Computed values

beryllium mercury sulfide (BeHg3S4) in #121, (100) surface, film thickness 11.2 Å
functional: GGA-PBEsol
surface energy: 0.57 J/m^2

gold indium antimonide (Au3In5Sb) in #44, (010) surface, film thickness 13.9 Å
functional: HSE
remark: doubtful: it includes the strain energy of another functional's geometry
surface energy: 0.60 J/m^2

sodium silver carbide (NaAgC2) in #123, (110) surface, film thickness 7.9 Å
functional: PET-OMAD-S (machine-learned potential)
surface energy: 0.16 J/m^2

intermetallic BaSrAg2Zn2 in #164, (11-20) surface, film thickness 9.2 Å
functional: optB88-vdW
remark: doubtful: it includes the strain energy of another functional's geometry
surface energy: 0.95 J/m^2

Pb3S2Se in #11, (010) surface, film thickness 6.0 Å
functional: r²SCAN
surface energy: 0.14 J/m^2

intermetallic V5Pt4Ni in #123, (101) surface, film thickness 10.5 Å
functional: r²SCAN
surface energy: 2.80 J/m^2

Cl4Gd2S in #15, (001) surface, film thickness 6.8 Å
functional: GGA-PBEsol
surface energy: 0.59 J/m^2

intermetallic YSc2Pd4Zn in #166, (11-20) surface, film thickness 6.8 Å
functional: PET-OMAD-S (machine-learned potential)
surface energy: 1.22 J/m^2

AcNaPo2 in #166, (11-20) surface, film thickness 7.2 Å
functional: PET-MAD-S 1.6 (machine-learned potential)
surface energy: 0.65 J/m^2

intermetallic Ca3Pd2Ag in #123, (110) surface, film thickness 7.5 Å
functional: HSE
remark: doubtful: it includes the strain energy of another functional's geometry
surface energy: 0.67 J/m^2

intermetallic CaCu4Zn2 in #139, (101) surface, film thickness 11.7 Å
functional: WC
remark: doubtful: it includes the strain energy of another functional's geometry
surface energy: 1.77 J/m^2

intermetallic Ti2Mo2Ru in #139, (110) surface, film thickness 8.7 Å
functional: rMS-RPBEl
remark: doubtful: it includes the strain energy of another functional's geometry
surface energy: 2.66 J/m^2

scandium monoxide in #166, (11-20) surface, film thickness 9.8 Å
functional: N12
remark: doubtful: it includes the strain energy of another functional's geometry
surface energy: 1.11 J/m^2

intermetallic MoRu3Al2 in #123, (110) surface, film thickness 4.2 Å
functional: r²SCAN
surface energy: 2.55 J/m^2

perovskite lanthanum titanium trioxide in #62, (100) surface, film thickness 8.4 Å
functional: optPBE-vdW
remark: doubtful: it includes the strain energy of another functional's geometry
surface energy: 1.31 J/m^2

barium cobalt fluoride (BaCo2F6) in #162, (11-20) surface, film thickness 10.6 Å
functional: HSE
surface energy: 0.48 J/m^2

intermetallic Mo2RuNi in #139, (100) surface, film thickness 3.8 Å
functional: r²SCAN
surface energy: 2.85 J/m^2

Ca2CdAsBi in Cmc21, (100) surface, 8.9 Å film
functional: vdW-DF3-opt1
remark: doubtful: it includes the strain energy of another functional's geometry
surface energy: 0.79 J/m^2

hexagonal delafossite CuO2Y, (11-20) surface, film thickness 5.3 Å
functional: LDA
remark: doubtful: it includes the strain energy of another functional's geometry
surface energy: 1.27 J/m^2

intermetallic Ta5Cr in #12, (100) surface, film thickness 9.7 Å
functional: r²SCAN
surface energy: 2.56 J/m^2

indium aluminum antimonide (In2AlSb3) in #59, (100) surface, film thickness 7.5 Å
functional: PET-MAD-S 1.6 (machine-learned potential)
surface energy: 0.43 J/m^2

Ni5As in C2/m, (110) surface, 12.2 Å film
functional: PET-OMat-S (machine-learned potential)
surface energy: 1.56 J/m^2

ZnAlSbTe in R3m, (11-20) surface, 4.3 Å film
functional: GGA-PBEsol
surface energy: 0.42 J/m^2

F4La2S2Sr in #139, (100) surface, film thickness 8.0 Å
functional: r²SCAN
surface energy: 0.78 J/m^2

intermetallic Pt3Ni in #47, (110) surface, film thickness 4.4 Å
functional: GGA-PBEsol
surface energy: 1.92 J/m^2

intermetallic BaMg2Bi2 in #139, (101) surface, film thickness 13.2 Å
functional: HSE
surface energy: 0.48 J/m^2

Sc4CoCu3 in P4/mmm, (110) surface, 8.9 Å film
functional: SevenNet-l3i5 (machine-learned potential)
surface energy: 0.93 J/m^2

vanadium gallium germanide (V4GaGe) in #123, (101) surface, film thickness 11.7 Å
functional: r²SCAN
remark: doubtful
surface energy: 2.20 J/m^2

hafnium nickel silicide (HfNi6Si6) in #191, (10-11) surface, film thickness 7.4 Å
functional: r²SCAN
surface energy: 1.76 J/m^2

tantalum gallium carbide (Ta4Ga2C) in #55, (100) surface, film thickness 10.8 Å
functional: GAM
remark: doubtful: it includes the strain energy of another functional's geometry
surface energy: 2.79 J/m^2

nickel oxide (Ni5O8) in #12, (100) surface, film thickness 4.5 Å
functional: r²SCAN+rVV10
remark: not the ground state
surface energy: 0.96 J/m^2

indium selenide (In3Se) in #166, (11-20) surface, film thickness 3.9 Å
functional: r²SCAN
surface energy: 0.36 J/m^2